DFT results

An ordered monolayer of the sulfonic acid C4H10O3S (R-SO3H → RSO3* + H*, R = butyl, H* on a surface anion) on clean (-111) surface of monoclinic ZrO2 (2.25 molecules/nm², 1 per cell) was studied in optB88-vdW on rev-vdW-DF2 geometries (remark: this kind of calculation missed its lab check; such changes were mostly too negative), where its coating-induced vacuum level shift without band bending equals -1.27 eV.
An ordered monolayer of the alcohol C18H38O (R-OH → RO* + H*, R = octadecyl, H* on a surface anion) on Al2O3(1-102) (α phase, clean surface) (2.74 molecules/nm², 2 per cell) was studied in rev-vdW-DF2 (remark: this kind of calculation missed its lab check; such changes were mostly too negative), where its coating-induced vacuum level shift without band bending equals -0.61 eV.